{"compound": "chd adsorbed on Mo(110) precovered with 2.3 acac per nm²", "system": "1.75 nm² cell, acac: acetylacetonate, chd: 1,3-cyclohexadiene", "method": "rev-vdW-DF2", "remark": "this method missed its lab check on clean surfaces; the layer has a lower arrangement that the search missed; the clean surface's cell may differ in width", "adsorption energy relative to that on the clean surface (positive = destabilized) [eV]": 1.16}
{"compound": "IrCl3 adsorbed on the Ir(111) surface precovered with 7.8 × 10^14 NH/cm²", "system": "1.03 nm² surface supercell", "method": "optB88-vdW//rev-vdW-DF2", "remark": "the same calculation in rev-vdW-DF2 missed its lab check on clean surfaces; the layer rearranges into a higher form than its reference, and a lower one may exist; an adsorbed state may be short-lived; it may split as it lands; the layer has a lower arrangement that the search missed", "adsorption energy relative to that on the clean surface (positive = destabilized) [eV]": 0.39}
{"compound": "CH3 on Ru(10-15) + 1.2 chd/nm² precoverage", "system": "1.69 nm² cell, chd: 1,3-cyclohexadiene", "method": "RPBE//rev-vdW-DF2", "remark": "the same calculation in rev-vdW-DF2 missed its lab check on clean surfaces; the clean surface's cell may differ in width", "adsorption energy relative to that on the clean surface (positive = destabilized) [eV]": 0.23}
{"compound": "CH2 adsorbed on Rh(111) precovered with 1.9 (MeCp) per nm²", "system": "1.57 nm² cell", "method": "r2SCAN+rVV10//rev-vdW-DF2", "remark": "the same calculation in rev-vdW-DF2 missed its lab check on clean surfaces; the slab's lower magnetic state isn't used; the clean surface's cell may differ in width", "adsorption energy relative to that on the clean surface (positive = destabilized) [eV]": 0.13}